DFT results

Formula & Space group & Theory & Birefringence in HSE06 & Refractive index in HSE06 \\
\hline
Bi2Ti2O7 & P41212 & HSE06, on the structure from r2SCAN+rVV10, of the electrons alone, at long wavelengths & 0.026 & 2.462 \\